Calculated properties

Q: What does PET-OMat-S (machine-learned potential) give for AuHf₂Ti₂Zn [Cm]?
A: The bulk modulus B is 114 GPa.